DFT results

[harmonic transition-state theory on optB88-vdW//rev-vdW-DF2] AlHF₂(ads) → AlF₂(ads) + H(ads) on the Mo(110) surface (remark: the same calculation in rev-vdW-DF2 missed its lab check on barriers): log10 of the backward rate constant in s⁻¹ (300 °C, per site at unit coverages) = 12.9, log10 of the reaction probability per collision from the gas (300 °C) = 0.0
[harmonic transition-state theory on r2SCAN+rVV10//rev-vdW-DF2] reaction TiI4* + Si* → TiI3* + SiI* on Si/Ti-terminated C54-TiSi2(131) (axes a < b < c) (remark: the same calculation in rev-vdW-DF2 missed its lab check on barriers; the surface itself rearranges; close to its periodic image, so may depend on the cell's size): log10 of the backward rate constant in s⁻¹ (300 °C, per site at unit coverages) = 7.1
[harmonic transition-state theory on r2SCAN+rVV10//rev-vdW-DF2] the reaction HCOOH* → CHOH* + O* on Ru(0001) precovered with 5.9 CO per nm², 1.02 nm² cell (remark: the same calculation in rev-vdW-DF2 missed its lab check on clean surfaces' barriers; an adsorbed state may be short-lived): log10 of the backward rate constant in s⁻¹ (300 °C, per site at unit coverages) = -0.1